[DFT-r2SCAN] tetragonal CaPd5Si (space group #123) (remark: metallic, and in good metals electrons carry most of the heat): κe (Wiedemann–Franz, 300 K) = 96 W/(m·K), ratio of bulk to shear moduli (K/G) = 2.78, longitudinal wave velocity = 4.73 km/s, transverse sound velocity = 2.33 km/s, average sound velocity = 2.62 km/s, θD = 308 K, glass limit of κ_lat = 0.81 W/(m·K)
[r2SCAN+rVV10] tetragonal Sc2HfSb3 (space group #139): ε2^inter(0.5 eV) = 12, ε2^inter(0.75 eV) = 10, ε2^inter(1 eV) = 10, ε2^inter(1.25 eV) = 10, ε2^inter(1.5 eV) = 13, ε2^inter(2 eV) = 13
[DFT-r2SCAN] orthorhombic SrAgSn (space group #44): intensity reflection coefficient at 450 nm = 54 %, intensity reflection coefficient at 550 nm = 56 %, intensity reflection coefficient at 633 nm = 53 %, intensity reflection coefficient at 650 nm = 53 %
[DFT-HSE06] tetragonal ZnRuSbO6 (space group #102): calculated smallest direct band-gap energy Eg,dir = 1.91 eV
[DFT-r2SCAN] tetragonal Ca2LaAu3 (space group #123): nearest-neighbour bond length d(Ca–Au) = 3.14 Å, nearest-neighbour bond length d(La–Au) = 3.21 Å
[DFT-r2SCAN] natisite-type Li2TiGeO5: principal EFG component Vzz at the Li site = 0.26 ×10²¹ V/m², asymmetry parameter η of the Li EFG tensor = 0.13, Li quadrupolar coupling constant CQ (absolute value) = 0.252 MHz, highest-frequency Li NQR line = 0.126 MHz, principal EFG component Vzz at the Ti site = 1.54 ×10²¹ V/m², asymmetry parameter η of the Ti EFG tensor = 0.00
[r2SCAN+U] tetragonal Ca3Cu2V3O12 (space group #142): formation energy per atom = -2.52 eV per atom
[DFT-r2SCAN] alluaudite-type NaCu4(AsO4)3: B0 = 84 GPa